{"compound": "2H-AgInO2", "space_group": "P63/mmc", "system": "-3% biaxial strain in the (0001) plane", "method": "DFT-r2SCAN", "remark": "doubtful", "hole conductivity effective mass (directional harmonic mean) [m_e]": 1.134}
{"compound": "Na3RbF4", "space_group": "Imma", "system": "Imma order with 50% unlike pairs", "method": "DFT-PBE", "maximum phonon frequency at Γ (simulation cell) [cm-1]": 366.5, "total energy with respect to the Cmmm-ordered phase [meV atom⁻¹]": 57.20}